Calculated properties

MnAl [P4/mmm], (101) surface, 10.7 Å film / GGA-PBEsol / mean distance to the nearest neighbour 2.563 Å / distance between the film's outermost nuclei 8.762 Å / shortest distance between two atoms 2.547 Å
Cu2In2Sb [C2/m], (110) surface, 10.5 Å film / GGA-PBEsol / mean distance to the nearest neighbour 2.566 Å / distance between the film's outermost nuclei 8.690 Å / shortest distance between two atoms 2.455 Å
YNb2B6 [P6/mmm], (10-10) surface, 4.7 Å film / r²SCAN / mean distance to the nearest neighbour 2.014 Å / distance between the film's outermost nuclei 3.083 Å / shortest distance between two atoms 1.727 Å
orthorhombic BaCu₂S₂(001) surface, 5.1 Å film / r²SCAN / mean distance to the nearest neighbour 2.411 Å / distance between the film's outermost nuclei 3.627 Å / shortest distance between two atoms 2.245 Å
CoSe₄Ti₂, film with its surfaces parallel to the (110) planes, about 10 Å thick, with S for the outermost Se / GGA-PBEsol / mean distance to the nearest neighbour 2.362 Å / height between the outermost atoms 9.008 Å / distance from a replaced site to the nearest atom of the rest of the film 2.244 Å
WTaAs3 [C2/m], (100) surface, 11.0 Å film / r²SCAN / mean distance to the nearest neighbour 2.533 Å / distance between the film's outermost nuclei 9.147 Å / shortest distance between two atoms 2.476 Å
Ca₃LaMg₄(110) surface [P4/mmm], 5.5 Å film / r²SCAN / mean distance to the nearest neighbour 3.291 Å / distance between the film's outermost nuclei 3.594 Å / shortest distance between two atoms 3.264 Å
LaSr₂Te₃, film with its surfaces parallel to the (112̄0) planes, about 9 Å thick ({110} on the underlying cubic axes), with Ca for the outermost Sr / GGA-PBEsol / mean distance to the nearest neighbour 3.123 Å / height between the outermost atoms 7.128 Å / distance from a replaced site to the nearest atom of the rest of the film 3.017 Å